Calculated properties

| Formula | Symmetry | Case | Method | Remark | Result |
|---|---|---|---|---|---|
| dissociation step *CCN → *CN + *C on the (211) facet of Ir | - | - | rev-vdW-DF2 | not checked against measurements | reaction energy (each species adsorbed separately) -0.61 eV |
| gaseous GeMe2F2 | - | name: difluorodimethylgermane | binary-encounter-Bethe (BEB) theory on Hartree-Fock orbitals with an ωB97M-V threshold | not checked against measurements | peak total electron-impact ionization cross section 9.79 Å²; electron energy at the peak of the ionization cross section 90 eV |
| bare Mo(110) | - | reaction [C2H3O]* + Ru(EtCp)2 → EtCp* + [C2H3O]Ru(EtCp)* (Ru(EtCp)2 = bis(ethylcyclopentadienyl)ruthenium) at a full inhibitor layer of acetic acid (bound by AcOH → C2H3O* + O* + ½ H2; 3.9 per nm²), 1.54 nm² cell, gas at 10 Pa | transition-state theory on rev-vdW-DF2//r2SCAN+rVV10 | not checked against measurements; an unconfirmed saddle; its electronic state is in doubt; with estimated vibrations | log10 of the rate constant of the reaction from the adsorbed state in s⁻¹ (250 °C) -15.6 |
| an interstitial O2 molecule in amorphous In-Ga-Zn oxide (In:Ga:Zn = 1:2:1) | - | at a site beside a void where it rests at charge 0 as a triplet O2 molecule, with O bonded to no metal, and O bonded to Zn at 2.46 Å | HISS | a learned potential made the glass; not checked against measurements, and a related check on crystals missed; one site in one model | transition level below conduction band (0/-2) 1.03 eV; transition level below conduction band (0/-1) 1.00 eV; transition level below conduction band (-1/-2) 1.06 eV |
| amorphous SiO₂ network averaging 1/6 OH group per Si atom (model stoichiometry Si₃₆O₇₅H₆) | - | one H2O molecule, static geometry at the minimum-energy site of one simulation cell, centre 2.45 Å from the closest atom of the guest-free glass, closest contact O···H = 1.73 Å | r2SCAN+rVV10 | the glass is a bond-switching model | Bader charge of the molecule 0.02 e; longest bond length in the molecule 0.971 Å; largest displacement of an atom of the glass 0.96 Å; strain energy of the glass 0.12 eV |
| the aqueous conversion of [HfF4(H2O)2] (octahedral, singlet) to [HfF4(H2O)4] (dodecahedral, singlet) | - | balanced by liquid water | PBE0-D3(BJ)/SMD//B3LYP-D4 with no outer waters | not checked against measurements | standard Gibbs energy change at 25 °C 40.1 kJ/mol |
| gas-phase dissociation GeEtCl2 → GeEtCl + Cl | - | - | CCSD(T)//ωB97X-D3(BJ) | not checked against measurements | bond dissociation energy at 0 K 2.63 eV |
| V_O–2H complex near the interface of a-HfO₂ on a-InGaZn₄O₇ | - | 0.6 Å into the a-InGaZn₄O₇ from interface 1 | DFT-HSE06 | one site in one model; a metastable level; the glass itself may hold the carrier; this method missed its lab check | transition level above valence band of amorphous InGaZn4O7 (+1/0) 1.80 eV |
| the gas-phase dissociative ionization e⁻ + Si(tBu)Cl3 → SiCl3⁺ + tBu + 2 e⁻ | - | - | PBE0-D3(BJ)//ωB97X-D3(BJ) | not checked against measurements | thermochemical threshold energy at 0 K 11.39 eV |
| amorphous 3:2:1 indium-gallium-zinc oxide | - | O atom (bonded to 2 In and 1 Ga at 1.83 to 2.12 Å), defect-free, melt-quenched sample 2 | DFT-r2SCAN | such values missed their lab check; a learned potential made the glass | quadrupole coupling C_Q of ¹⁷O 5.75 MHz; field-gradient asymmetry η 0.46 |
| aqueous cleavage of the Ge-O bond of GeH2(GeH3)-OH (a cluster model of germanium) by HF with H3O⁺ | - | 1 M pre-complexed etchant, +3 explicit H2O, associative route | LC-ωPBE-D3(BJ)/SMD//B3LYP-D4 | this method missed its lab check; in ωB97M-V/SMD it lies below a neighboring minimum, so is no barrier from that side | Gibbs energy of the first transition state relative to the separated reactants (Ge-F forms and H transfer, 25 °C) 14.0 kJ/mol |
| gas-phase dissociative ionization e⁻ + GaCl(OMe) → GaCl + OCH3⁺ (rearranged) + 2 e⁻ | - | - | ωB97M-V//ωB97X-D3(BJ) | not checked against measurements | thermochemical threshold energy at 0 K 8.52 eV |
| aqueous conversion of C2H8O7P2 (singlet, closed by a hydrogen bond from an acidic OH to another of its oxygens, protonated at alcohol O and phosphoryl O ×4) to C2H8O7P2 (singlet, protonated at alcohol O and phosphoryl O ×4) | - | ligand, in any protonation state: 1-hydroxyethane-1,1-diphosphonate | PBE0-D3(BJ)/SMD//B3LYP-D4 with no outer waters | not checked against measurements | standard Gibbs energy change at 25 °C 8.3 kJ/mol |
| gaseous [Ga(nPr)3]2 | - | - | PBE0-D3(BJ) | - | shortest Ga-C distance (centre to ligand) 1.973 Å; longest Ga-C distance (centre to ligand) 2.298 Å; intrinsic atomic orbital charge on the central Ga 0.75 e; Bader charge on the central Ga 1.28 e; distance between the two central atoms 2.556 Å |
| an isolated pair of neutral Cr and Pt atoms | - | lowest electronic state found, relative to the separate atoms | scalar-relativistic CCSD(T) | not checked against measurements; lacks spin-orbit coupling, which matters here; less sure, as one determinant describes the pair poorly | interaction energy (1.8 Å apart) -0.328 eV; interaction energy (2 Å apart) -2.306 eV |
| moly disilicide | I4/mmm, No. 139 | randomly distributed substitutional B on Si sites, c = 3.2/100 per lattice site, or 5% relative to Si sites only, static ions, directional average | LDA + Kubo-Greenwood on PBEsol geometries | not checked against measurements; over 15% unsure, as the sampled cells differ; the extrapolation to zero broadening is over 20% unsure; the cells have too few levels near the Fermi level for a sure extrapolation; may be somewhat high, as the method gives the perfect crystal a resistivity too; the host has few or slow carriers, so it may be off severalfold | residual resistivity 18.7 μΩ cm; residual resistivity per defect concentration 5.9 μΩ cm per % of sites |